{"compound": "α-cristobalite SiO2(101) with 4.9 single silanols per nm²", "system": "surface O atom (bonded to Si, and to Zr of the adsorbate; 0.4 Å below the adsorbate-free surface's top heavy atom) beside the adsorbed product of the step O-H* + Zr(NEtMe)4 → O-Zr(NEtMe)3* + HNEtMe, coverage 0.61 per nm²", "method": "r2SCAN+rVV10", "remark": "the product may have lower forms", "O-Si bond distance [angstrom]": 1.59, "length of the O-Zr bond to the adsorbed species [angstrom]": 2.01}